Relaxed structures from a DFT study of SiH2I adsorbed on Si-terminated NiSi2(111) precovered with 1.7 PF3 per nm²

They can include metastable forms and reference structures, such as a clean host or a free molecule. Learned potentials proposed many of the starting structures, and made any amorphous part.

A slab (F6H2INi36P2Si73), relaxed in rev-vdW-DF2 with the first 54 atoms held:
120
Lattice="11.5344 0 0 -5.7672 9.9891 0 0 0 27.5" pbc="T T F"
Si 0 2.22 6
Si 3.845 2.22 6
Si 7.69 2.22 6
Si -1.922 5.55 6
Si 1.922 5.55 6
Si 5.767 5.55 6
Si -3.845 8.879 6
Si 0 8.879 6
Si 3.845 8.879 6
Ni 1.922 1.11 6.785
Ni 5.767 1.11 6.785
Ni 9.612 1.11 6.785
Ni 0 4.44 6.785
Ni 3.845 4.44 6.785
Ni 7.69 4.44 6.785
Ni -1.922 7.769 6.785
Ni 1.922 7.769 6.785
Ni 5.767 7.769 6.785
Si 0 0 7.57
Si 3.845 0 7.57
Si 7.69 0 7.57
Si -1.922 3.33 7.57
Si 1.922 3.33 7.57
Si 5.767 3.33 7.57
Si -3.845 6.659 7.57
Si 0 6.659 7.57
Si 3.845 6.659 7.57
Si 1.922 1.11 9.139
Si 5.767 1.11 9.139
Si 9.612 1.11 9.139
Si 0 4.44 9.139
Si 3.845 4.44 9.139
Si 7.69 4.44 9.139
Si -1.922 7.769 9.139
Si 1.922 7.769 9.139
Si 5.767 7.769 9.139
Ni 0 0 9.924
Ni 3.845 0 9.924
Ni 7.69 0 9.924
Ni -1.922 3.33 9.924
Ni 1.922 3.33 9.924
Ni 5.767 3.33 9.924
Ni -3.845 6.659 9.924
Ni 0 6.659 9.924
Ni 3.845 6.659 9.924
Si 0 2.22 10.709
Si 3.845 2.22 10.709
Si 7.69 2.22 10.709
Si -1.922 5.55 10.709
Si 1.922 5.55 10.709
Si 5.767 5.55 10.709
Si -3.845 8.879 10.709
Si 0 8.879 10.709
Si 3.845 8.879 10.709
Si -1.89 3.311 12.283
Si 1.955 3.313 12.276
Si 5.801 3.312 12.275
Si -3.813 6.639 12.275
Si 0.036 6.64 12.274
Si 3.877 6.64 12.283
Si -5.737 9.969 12.276
Si -1.891 9.971 12.269
Si 1.957 9.968 12.274
Ni 3.879 2.199 13.047
Ni -3.809 8.86 13.046
Ni 0.032 8.861 13.05
Ni 0.041 2.196 13.06
Ni 7.718 2.192 13.054
Ni -1.884 5.539 13.055
Ni 1.956 5.529 13.069
Ni 5.805 5.528 13.066
Ni 3.879 8.861 13.069
Si 3.882 4.416 13.841
Si 5.807 7.749 13.841
Si 1.955 7.75 13.843
Si 1.967 1.084 13.857
Si 5.797 1.086 13.858
Si 9.648 1.093 13.861
Si 0.033 4.417 13.861
Si 7.734 4.414 13.854
Si -1.887 7.756 13.858
Si 0.091 2.167 15.447
Si 3.899 2.22 15.43
Si 7.708 2.166 15.441
Si -1.867 5.561 15.441
Si -3.818 8.833 15.43
Si 0.075 8.836 15.434
Si 1.964 5.512 15.47
Si 5.84 5.508 15.47
Si 3.898 8.862 15.469
Ni 3.901 4.402 16.129
Ni 1.964 7.745 16.134
Ni 5.828 7.74 16.128
Ni 1.992 1.07 16.165
Ni 5.805 1.073 16.168
Ni 9.668 1.091 16.164
Ni 0.045 4.401 16.164
Ni 7.761 4.399 16.151
Ni -1.872 7.755 16.168
Si -1.868 3.299 16.816
Si -1.869 9.958 16.828
Si 1.984 3.3 16.941
Si 5.817 3.309 16.946
Si -3.802 6.627 16.946
Si 0.052 6.631 16.942
Si 3.901 6.628 16.87
Si -5.711 9.951 16.941
Si 1.973 9.958 16.942
P -1.896 3.314 19.178
Si 3.74 6.722 19.194
P -1.871 9.963 19.229
H 2.523 6.008 19.694
H 3.749 8.133 19.693
F -0.707 2.626 19.94
F 8.424 2.627 19.899
F -1.908 4.708 19.899
F 3.898 1.364 19.957
F -3.072 9.27 19.963
F -0.667 9.27 19.962
I 5.711 5.586 20.221

A slab (F6H2INi36P2Si73), relaxed in rev-vdW-DF2 with the first 54 atoms held:
120
Lattice="11.5344 0 0 -5.7672 9.9891 0 0 0 27.5" pbc="T T F"
Si 0 2.22 6
Si 3.845 2.22 6
Si 7.69 2.22 6
Si -1.922 5.55 6
Si 1.922 5.55 6
Si 5.767 5.55 6
Si -3.845 8.879 6
Si 0 8.879 6
Si 3.845 8.879 6
Ni 1.922 1.11 6.785
Ni 5.767 1.11 6.785
Ni 9.612 1.11 6.785
Ni 0 4.44 6.785
Ni 3.845 4.44 6.785
Ni 7.69 4.44 6.785
Ni -1.922 7.769 6.785
Ni 1.922 7.769 6.785
Ni 5.767 7.769 6.785
Si 0 0 7.57
Si 3.845 0 7.57
Si 7.69 0 7.57
Si -1.922 3.33 7.57
Si 1.922 3.33 7.57
Si 5.767 3.33 7.57
Si -3.845 6.659 7.57
Si 0 6.659 7.57
Si 3.845 6.659 7.57
Si 1.922 1.11 9.139
Si 5.767 1.11 9.139
Si 9.612 1.11 9.139
Si 0 4.44 9.139
Si 3.845 4.44 9.139
Si 7.69 4.44 9.139
Si -1.922 7.769 9.139
Si 1.922 7.769 9.139
Si 5.767 7.769 9.139
Ni 0 0 9.924
Ni 3.845 0 9.924
Ni 7.69 0 9.924
Ni -1.922 3.33 9.924
Ni 1.922 3.33 9.924
Ni 5.767 3.33 9.924
Ni -3.845 6.659 9.924
Ni 0 6.659 9.924
Ni 3.845 6.659 9.924
Si 0 2.22 10.709
Si 3.845 2.22 10.709
Si 7.69 2.22 10.709
Si -1.922 5.55 10.709
Si 1.922 5.55 10.709
Si 5.767 5.55 10.709
Si -3.845 8.879 10.709
Si 0 8.879 10.709
Si 3.845 8.879 10.709
Si -1.89 3.311 12.284
Si 1.955 3.314 12.276
Si 5.801 3.312 12.275
Si -3.813 6.639 12.275
Si 0.036 6.64 12.274
Si 3.877 6.641 12.282
Si -5.737 9.969 12.275
Si -1.891 9.971 12.269
Si 1.957 9.968 12.274
Ni 3.879 2.199 13.047
Ni -3.809 8.86 13.046
Ni 0.033 8.86 13.049
Ni 0.041 2.196 13.06
Ni 7.717 2.192 13.055
Ni -1.885 5.539 13.055
Ni 1.956 5.529 13.069
Ni 5.804 5.528 13.066
Ni 3.879 8.861 13.069
Si 3.882 4.416 13.842
Si 5.807 7.749 13.841
Si 1.955 7.75 13.843
Si 1.967 1.084 13.857
Si 5.796 1.086 13.858
Si 9.648 1.093 13.861
Si 0.033 4.417 13.861
Si 7.733 4.415 13.855
Si -1.887 7.756 13.858
Si 0.091 2.167 15.447
Si 3.898 2.22 15.43
Si 7.707 2.166 15.441
Si -1.867 5.561 15.442
Si -3.817 8.833 15.43
Si 0.075 8.835 15.434
Si 1.964 5.512 15.47
Si 5.839 5.508 15.47
Si 3.898 8.862 15.469
Ni 3.901 4.402 16.13
Ni 1.964 7.745 16.135
Ni 5.828 7.74 16.128
Ni 1.992 1.07 16.165
Ni 5.804 1.073 16.168
Ni 9.667 1.091 16.163
Ni 0.045 4.401 16.164
Ni 7.761 4.399 16.152
Ni -1.872 7.755 16.168
Si -1.868 3.298 16.816
Si -1.869 9.958 16.828
Si 1.983 3.301 16.941
Si 5.817 3.309 16.946
Si -3.802 6.627 16.945
Si 0.052 6.632 16.943
Si 3.901 6.628 16.869
Si -5.711 9.951 16.94
Si 1.972 9.957 16.942
P -1.9 3.315 19.176
Si 3.738 6.735 19.193
P -1.899 9.977 19.228
H 2.521 6.026 19.698
H 3.749 8.149 19.684
F 3.856 1.384 19.945
F -0.712 2.63 19.942
F 8.42 2.625 19.894
F -1.914 4.71 19.896
F -3.112 9.287 19.946
F -0.707 9.291 19.987
I 5.71 5.603 20.222

A slab (F6H2INi36P2Si73), relaxed in rev-vdW-DF2 with the first 54 atoms held:
120
Lattice="11.5344 0 0 -5.7672 9.9891 0 0 0 27.5" pbc="T T F"
Si 0 2.22 6
Si 3.845 2.22 6
Si 7.69 2.22 6
Si -1.922 5.55 6
Si 1.922 5.55 6
Si 5.767 5.55 6
Si -3.845 8.879 6
Si 0 8.879 6
Si 3.845 8.879 6
Ni 1.922 1.11 6.785
Ni 5.767 1.11 6.785
Ni 9.612 1.11 6.785
Ni 0 4.44 6.785
Ni 3.845 4.44 6.785
Ni 7.69 4.44 6.785
Ni -1.922 7.769 6.785
Ni 1.922 7.769 6.785
Ni 5.767 7.769 6.785
Si 0 0 7.57
Si 3.845 0 7.57
Si 7.69 0 7.57
Si -1.922 3.33 7.57
Si 1.922 3.33 7.57
Si 5.767 3.33 7.57
Si -3.845 6.659 7.57
Si 0 6.659 7.57
Si 3.845 6.659 7.57
Si 1.922 1.11 9.139
Si 5.767 1.11 9.139
Si 9.612 1.11 9.139
Si 0 4.44 9.139
Si 3.845 4.44 9.139
Si 7.69 4.44 9.139
Si -1.922 7.769 9.139
Si 1.922 7.769 9.139
Si 5.767 7.769 9.139
Ni 0 0 9.924
Ni 3.845 0 9.924
Ni 7.69 0 9.924
Ni -1.922 3.33 9.924
Ni 1.922 3.33 9.924
Ni 5.767 3.33 9.924
Ni -3.845 6.659 9.924
Ni 0 6.659 9.924
Ni 3.845 6.659 9.924
Si 0 2.22 10.709
Si 3.845 2.22 10.709
Si 7.69 2.22 10.709
Si -1.922 5.55 10.709
Si 1.922 5.55 10.709
Si 5.767 5.55 10.709
Si -3.845 8.879 10.709
Si 0 8.879 10.709
Si 3.845 8.879 10.709
Si -1.889 3.312 12.275
Si 1.955 3.311 12.277
Si 5.801 3.313 12.275
Si -3.81 6.64 12.277
Si 0.033 6.639 12.276
Si 3.877 6.64 12.274
Si -5.735 9.97 12.273
Si -1.892 9.969 12.273
Si 1.953 9.972 12.264
Ni 0.033 2.195 13.061
Ni 3.884 2.196 13.056
Ni 7.724 2.194 13.056
Ni -1.886 5.529 13.068
Ni 1.958 5.534 13.063
Ni 5.804 5.532 13.065
Ni -3.811 8.857 13.068
Ni 0.039 8.863 13.053
Ni 3.871 8.864 13.055
Si 3.88 4.415 13.848
Si 7.727 4.412 13.838
Si -1.879 7.751 13.835
Si 5.794 7.754 13.832
Si 1.96 1.093 13.855
Si 5.806 1.087 13.856
Si 9.647 1.09 13.861
Si 0.042 4.413 13.854
Si 1.956 7.751 13.856
Si 0.051 2.185 15.449
Si 3.904 2.183 15.443
Si 7.744 2.19 15.439
Si 0.051 8.847 15.436
Si 3.888 8.854 15.437
Si -1.85 5.508 15.466
Si 1.983 5.523 15.454
Si 5.818 5.516 15.46
Si -3.795 8.853 15.461
Ni 3.903 4.398 16.144
Ni 7.749 4.396 16.123
Ni -1.859 7.74 16.119
Ni 5.798 7.752 16.116
Ni 1.978 1.081 16.162
Ni 5.824 1.077 16.16
Ni 9.662 1.084 16.17
Ni 0.07 4.399 16.156
Ni 1.968 7.745 16.158
Si -1.876 3.312 16.915
Si 1.984 3.295 16.886
Si 5.833 3.302 16.903
Si -3.796 6.631 16.852
Si 0.037 6.633 16.923
Si 3.899 6.635 16.906
Si -1.87 9.946 16.89
Si -5.72 9.952 16.9
Si 1.974 9.96 16.877
Si 7.497 6.739 19.172
P 2.266 5.501 19.477
H 6.326 5.925 19.618
H -4.162 8.153 19.64
F 0.296 9.15 19.78
F 3.62 4.853 20.021
F 4.971 1.262 20.175
I -1.989 5.781 20.196
P -1.137 9.692 20.229
F 2.312 6.835 20.347
F 1.274 4.676 20.424
F -0.947 9.499 21.798

A slab (F6H2INi36P2Si73), relaxed in rev-vdW-DF2 with the first 54 atoms held:
120
Lattice="11.5344 0 0 -5.7672 9.9891 0 0 0 27.5" pbc="T T F"
Si 0 2.22 6
Si 3.845 2.22 6
Si 7.69 2.22 6
Si -1.922 5.55 6
Si 1.922 5.55 6
Si 5.767 5.55 6
Si -3.845 8.879 6
Si 0 8.879 6
Si 3.845 8.879 6
Ni 1.922 1.11 6.785
Ni 5.767 1.11 6.785
Ni 9.612 1.11 6.785
Ni 0 4.44 6.785
Ni 3.845 4.44 6.785
Ni 7.69 4.44 6.785
Ni -1.922 7.769 6.785
Ni 1.922 7.769 6.785
Ni 5.767 7.769 6.785
Si 0 0 7.57
Si 3.845 0 7.57
Si 7.69 0 7.57
Si -1.922 3.33 7.57
Si 1.922 3.33 7.57
Si 5.767 3.33 7.57
Si -3.845 6.659 7.57
Si 0 6.659 7.57
Si 3.845 6.659 7.57
Si 1.922 1.11 9.139
Si 5.767 1.11 9.139
Si 9.612 1.11 9.139
Si 0 4.44 9.139
Si 3.845 4.44 9.139
Si 7.69 4.44 9.139
Si -1.922 7.769 9.139
Si 1.922 7.769 9.139
Si 5.767 7.769 9.139
Ni 0 0 9.924
Ni 3.845 0 9.924
Ni 7.69 0 9.924
Ni -1.922 3.33 9.924
Ni 1.922 3.33 9.924
Ni 5.767 3.33 9.924
Ni -3.845 6.659 9.924
Ni 0 6.659 9.924
Ni 3.845 6.659 9.924
Si 0 2.22 10.709
Si 3.845 2.22 10.709
Si 7.69 2.22 10.709
Si -1.922 5.55 10.709
Si 1.922 5.55 10.709
Si 5.767 5.55 10.709
Si -3.845 8.879 10.709
Si 0 8.879 10.709
Si 3.845 8.879 10.709
Si -1.889 3.311 12.273
Si 1.956 3.311 12.278
Si 5.8 3.31 12.274
Si -3.813 6.64 12.263
Si 0.034 6.64 12.274
Si 3.876 6.64 12.275
Si -5.735 9.972 12.274
Si -1.889 9.971 12.275
Si 1.956 9.97 12.277
Ni 0.035 2.2 13.067
Ni 3.882 2.2 13.067
Ni 7.727 2.205 13.061
Ni -1.894 5.535 13.059
Ni 1.957 5.527 13.071
Ni 5.808 5.533 13.056
Ni -3.811 8.851 13.052
Ni 0.032 8.855 13.06
Ni 3.884 8.857 13.061
Si 1.961 1.081 13.828
Si 0.029 4.423 13.834
Si 3.89 4.421 13.838
Si 5.811 1.085 13.851
Si 9.645 1.086 13.855
Si 7.725 4.42 13.86
Si 5.806 7.747 13.855
Si -1.887 7.75 13.86
Si 1.96 7.753 13.856
Si 7.746 2.194 15.447
Si -1.874 5.524 15.439
Si 5.82 5.515 15.436
Si -3.791 8.845 15.431
Si 0.054 8.841 15.448
Si 3.905 8.845 15.447
Si 0.047 2.187 15.459
Si 3.914 2.179 15.461
Si 1.978 5.527 15.465
Ni 1.978 1.064 16.11
Ni 0.036 4.42 16.122
Ni 3.911 4.409 16.127
Ni 5.836 1.07 16.156
Ni 9.662 1.076 16.164
Ni 7.74 4.41 16.17
Ni -1.872 7.742 16.169
Ni 1.983 7.745 16.164
Ni 5.825 7.733 16.159
Si -1.863 3.306 16.901
Si 1.974 3.294 16.853
Si 5.809 3.298 16.909
Si -3.792 6.629 16.873
Si 0.052 6.621 16.9
Si 3.903 6.616 16.905
Si -5.702 9.963 16.889
Si -1.882 9.972 16.906
Si 1.979 9.959 16.883
Si 1.813 3.349 19.182
H 0.514 2.777 19.654
H 1.991 4.737 19.709
F -4.05 8.373 19.836
F -0.013 9.031 19.768
I 3.629 1.947 20.139
F 5.107 8.416 20.176
P -5.185 9.421 20.229
P 0.251 7.541 20.287
F -1.268 7.066 20.352
F 0.418 7.9 21.831
F -4.965 9.378 21.807

A slab (F6H2INi36P2Si73), relaxed in rev-vdW-DF2 with the first 54 atoms held:
120
Lattice="11.5344 0 0 -5.7672 9.9891 0 0 0 27.5" pbc="T T F"
Si 0 2.22 6
Si 3.845 2.22 6
Si 7.69 2.22 6
Si -1.922 5.55 6
Si 1.922 5.55 6
Si 5.767 5.55 6
Si -3.845 8.879 6
Si 0 8.879 6
Si 3.845 8.879 6
Ni 1.922 1.11 6.785
Ni 5.767 1.11 6.785
Ni 9.612 1.11 6.785
Ni 0 4.44 6.785
Ni 3.845 4.44 6.785
Ni 7.69 4.44 6.785
Ni -1.922 7.769 6.785
Ni 1.922 7.769 6.785
Ni 5.767 7.769 6.785
Si 0 0 7.57
Si 3.845 0 7.57
Si 7.69 0 7.57
Si -1.922 3.33 7.57
Si 1.922 3.33 7.57
Si 5.767 3.33 7.57
Si -3.845 6.659 7.57
Si 0 6.659 7.57
Si 3.845 6.659 7.57
Si 1.922 1.11 9.139
Si 5.767 1.11 9.139
Si 9.612 1.11 9.139
Si 0 4.44 9.139
Si 3.845 4.44 9.139
Si 7.69 4.44 9.139
Si -1.922 7.769 9.139
Si 1.922 7.769 9.139
Si 5.767 7.769 9.139
Ni 0 0 9.924
Ni 3.845 0 9.924
Ni 7.69 0 9.924
Ni -1.922 3.33 9.924
Ni 1.922 3.33 9.924
Ni 5.767 3.33 9.924
Ni -3.845 6.659 9.924
Ni 0 6.659 9.924
Ni 3.845 6.659 9.924
Si 0 2.22 10.709
Si 3.845 2.22 10.709
Si 7.69 2.22 10.709
Si -1.922 5.55 10.709
Si 1.922 5.55 10.709
Si 5.767 5.55 10.709
Si -3.845 8.879 10.709
Si 0 8.879 10.709
Si 3.845 8.879 10.709
Si -1.889 3.307 12.269
Si 1.956 3.319 12.277
Si 5.803 3.313 12.276
Si -3.813 6.648 12.267
Si 0.028 6.64 12.274
Si 3.874 6.643 12.273
Si -5.739 9.967 12.281
Si -1.886 9.969 12.277
Si 1.954 9.964 12.273
Ni 0.037 2.205 13.048
Ni 3.879 2.202 13.053
Ni 7.73 2.194 13.061
Ni -1.902 5.523 13.051
Ni 1.956 5.543 13.078
Ni 5.806 5.539 13.055
Ni -3.806 8.86 13.065
Ni 0.04 8.854 13.075
Ni 3.866 8.85 13.078
Si 1.956 1.091 13.844
Si 5.802 1.09 13.841
Si 9.662 1.087 13.847
Si 0.03 4.424 13.836
Si 3.885 4.423 13.842
Si 7.721 4.416 13.852
Si -1.882 7.738 13.852
Si 1.95 7.745 13.913
Si 5.805 7.756 13.857
Si 0.058 2.221 15.43
Si 3.87 2.168 15.435
Si 7.79 2.182 15.43
Si -1.904 5.5 15.422
Si 5.833 5.563 15.425
Si 1.983 5.512 15.464
Si -3.756 8.833 15.451
Si 3.838 8.816 15.461
Si 0.062 8.856 15.458
Ni 5.833 1.087 16.137
Ni 0.042 4.414 16.133
Ni 3.912 4.409 16.135
Ni 1.969 1.073 16.151
Ni 9.69 1.065 16.157
Ni 7.729 4.403 16.168
Ni -1.857 7.726 16.161
Ni 5.815 7.763 16.173
Ni 1.958 7.71 16.316
Si 5.817 3.297 16.805
Si -5.709 9.963 16.825
Si -1.869 3.294 16.931
Si 1.984 3.302 16.936
Si -3.795 6.627 16.936
Si -0.006 6.577 16.887
Si -1.861 9.974 16.943
Si 7.751 0.04 16.964
Si 3.95 6.588 16.96
Si 1.843 7.921 18.628
P 5.703 3.248 19.14
P 0.396 0.158 19.154
H 0.61 8.579 19.179
H 3.052 8.487 19.302
F 0.527 1.616 19.713
F -4.051 9.51 19.711
F 4.457 2.576 19.811
F 6.858 2.51 19.902
F 5.717 4.624 19.889
I 1.7 5.666 19.893
F 5.139 9.563 20.191
